Computed values

HSE06 gives Ti₂SnZrS₈ in P3m1 (remark: doubtful: it includes the strain energy of another functional's geometry) a formation energy of -1.2 eV per atom. HSE06 predicts that Al₅InN₂As₄ in P3m1 has a density of electronic states g(E) within roughly 0.4 eV on either side of the Fermi level of 0.047 states/eV per atom. PBEsol gives CrRuGa in P3m1 (remark: doubtful) a net spin moment of 0.2 μB per atom. r2SCAN gives FeCo₃Zn₄ in P4/mmm (in the FeCo₃Al₄ lattice) a net spin moment of 0.7 μB per atom. GAM predicts that Sr4Te3 in R-3m (-2.4% uniaxial strain along [1-100], other dimensions held) has a strain energy E_s of 3.955 meV atom⁻¹ and a uniaxial tensile stress (negative in compression) of -1.023 GPa. HSE06+D3(BJ) gives C6H11NO2 in P-1 (+1.5% uniaxial strain along [010]) (remark: doubtful: a label or description may not fit the structure that was computed) a theoretical E_g^dir of 6.604 eV and an orientationally averaged effective hole mass (harmonic average) of 3.653 mₑ. PBEsol predicts that Ba4SrPbN2Bi2 in Cmmm has a Voigt–Reuss–Hill shear modulus of 23.10 GPa, a Hill Young's modulus E_H of 58.81 GPa, a VRH Poisson's ratio of 0.273, a polycrystalline longitudinal sound velocity of 3.255 km/s, a transverse sound velocity v_t of the polycrystalline aggregate of 1.820 km/s and a Θ_D (elastic) of 192.6 K. HSE06 gives Ruddlesden–Popper K₂SrTa₂O₇ (-2% [110] uniaxial strain) a theoretical E_g^dir of 4.147 eV, an orientationally averaged effective hole mass (harmonic average) of 1.936 mₑ, a strain energy E_s of 4.001 meV atom⁻¹ and a uniaxial tensile stress (negative in compression) of -4.443 GPa. PBEsol predicts that ScO₂ in I4₁/amd has a formation energy of -2.5 eV per atom. N12 gives Ag2ZnSiS4 in Pc (remark: doubtful: it includes the strain energy of another functional's geometry) a formation energy of -0.5 eV per atom. r²SCAN+D3(BJ) gives C₁₄H₁₀N₄O₄ in P-1 (-1.6% [100] uniaxial strain) an electron effective mass of 3.49 mₑ. GAM predicts that CoIrF₆ in R-3 has a net spin moment of 0.5 μB per atom. r2SCAN gives Hf₅Rh in C2/m a mean distance between the Hf site and its first-shell neighbors of 3.191 angstrom. PET-OMat-S (machine-learned potential) gives SnMg2F6 in P-62m (+1% uniaxial strain along [0001]) a strain energy E_s of 0.345 meV atom⁻¹ and a uniaxial tensile stress (negative in compression) of 0.782 GPa. HSE06 gives In₂Ti₂O₇ in C2/m a theoretical E_g^dir of 4.884 eV. HSE06+D3(BJ) gives C₂H₉N₄S₄P in Cc a theoretical electronic band gap of 4.0 eV.